Within r2SCAN, SrLaAsS [R3m] is found to have a me* of 0.37 m_e.
rhombohedral C7Si4Ti3 [R3m, rhombohedral] (+1% biaxial strain in the (10-10) plane) was studied in HSE06, where its theoretical bandgap energy equals 1.4 eV.
Within PBEsol, orthorhombic CuKS [Pnma, orthorhombic] is found to have a volume per atom of 29 A^3/atom.
hexagonal MoS2Se2W [P-6m2, hexagonal] was studied in r²SCAN+D3(BJ) (remark: without LO-TO splitting), where its highest optical phonon frequency at Γ equals 430 cm⁻¹.